First-principles data

We ran DD-PBE0 on HSE06 geometries on a substitutional Au impurity in diamond (C) (charge +2, spin 1/2, about C3v symmetry, nucleus: C with 4 C at 1.52 to 1.54 Å, 5.46 Å from the atom with the most spin, mean of 3 alike) and found that its isotropic ¹³C hyperfine coupling constant is 8.01 MHz, its ¹³C anisotropic hyperfine parameter b (A∥ = a + 2b) is 1.34 MHz and its site spin magnetisation (Voronoi-cell integration) is 0.009 electrons.
When Be on Si's site next to interstitial H in 4H-SiC [P63mc] (4H polytype, charge 0, spin 1/2, on the quasi-cubic site of Si, about C1 symmetry, nucleus: C with 3 Si at 1.86 to 1.87 Å and 1 Be at 1.93 Å, with the most spin) is calculated with DD-PBE0 on HSE06 geometries, the isotropic ¹³C hyperfine coupling constant is 22.0 MHz, the ¹³C anisotropic hyperfine parameter b (A∥ = a + 2b) is 24.1 MHz and the site spin magnetisation (Voronoi-cell integration) is 0.239 electrons.